Simulation summary

According to r²SCAN+rVV10, the band of the Si-O stretch of OH bonded to Si (mixed with the bend of OH bonded to Si; motion of the slab's own bonds; 6 modes per cell) at the reacting site before the step O-H* + Mo(NMe2)4 → O-Mo(NMe2)3* + HNMe2 on α-cristobalite SiO2(101) with 4.9 single silanols per nm² (1.6 nm² cell) (remark: such values missed their lab check in r2SCAN+rVV10) has a lowest harmonic frequency in the band of 890 cm⁻¹, a harmonic frequency ω of the band's highest-frequency mode of 956 cm⁻¹, a harmonic vibrational frequency for an electric field normal to the surface of 921 cm⁻¹ and a ν̃_harm for in-plane polarised light of 913 cm⁻¹. At the r²SCAN+rVV10 level, the band of the rock of CH3 bonded to C (the 3rd highest in wavenumber of 3 such; 4 modes per cell) at the reacting site before the step ZnEt* → Zn* + Et* (earlier: ZnEt2 dissociates at its bond to Et) on Ir(111) with no preadsorbed species (1.0 nm² per periodic cell) (remark: such values missed their lab check in r2SCAN+rVV10; noisy force constants) shows a lowest harmonic frequency in the band of 906 cm⁻¹ and a harmonic frequency ω of the band's highest-frequency mode of 947 cm⁻¹. According to r²SCAN+rVV10, the band of the symmetric C-H stretch of CH3 bonded to Si (3 modes per cell) at the reacting site after the step SiMe3(NMe2) → SiMe3* + NMe2* on Mo(110) with a (2×1) half-layer of O in threefold hollows (1.1 nm² per periodic cell) (remark: such values missed their lab check in r2SCAN+rVV10; the product may have lower forms) has a lowest harmonic frequency in the band of 2998 cm⁻¹ and a harmonic frequency ω of the band's highest-frequency mode of 3019 cm⁻¹. According to r²SCAN+rVV10, the band of the antisymmetric C-H stretch of CH3 bonded to N (the 2nd highest in wavenumber of 3 such; 4 modes per cell) at the reacting site after the step N-H* + Hf(NMe2)4 → N-Hf(NMe2)3* + HNMe2 on β-phase Si₃N₄ (10-10) surface with areal densities of 4.5 NH₂/nm² and 4.5 NH/nm² (1.3 nm² per periodic cell) (remark: such values missed their lab check in r2SCAN+rVV10; the product may have lower forms) has a lowest harmonic frequency in the band of 2943 cm⁻¹ and a harmonic frequency ω of the band's highest-frequency mode of 2958 cm⁻¹. According to r²SCAN+rVV10, the band of the C-C stretch of CH bonded to two C and Ru (mixed with the bend of CH bonded to two C and Ru; the 3rd highest in wavenumber of 3 such; 2 modes per cell) at the reacting site after the step Si-H* + Ru(EtCp)(dmpd) → Si-Ru(EtCp)* + Hdmpd (dmpd = 2,4-dimethylpentadienyl) on hydrogen-terminated silicon (100)-(2×1) with one hydrogen atom at each end of every dimer (1.2 nm² per periodic cell) (remark: the product may have lower forms) has a lowest harmonic frequency in the band of 1371 cm⁻¹ and a harmonic frequency ω of the band's highest-frequency mode of 1385 cm⁻¹. At the r²SCAN+rVV10 level, the band of the rock of CH3 bonded to N (mixed with the antisymmetric N-C stretch of CH3 bonded to N; the 3rd highest in wavenumber of 3 such; 2 modes per cell) at the reacting site before the step NMe2* + H* → HNMe2 (earlier: HNMe2 dissociates at a bond to H) on bare Ru(0001) (1.0 nm² cell) (remark: such values missed their lab check in r2SCAN+rVV10) shows a lowest harmonic frequency in the band of 1040 cm⁻¹ and a harmonic frequency ω of the band's highest-frequency mode of 1065 cm⁻¹.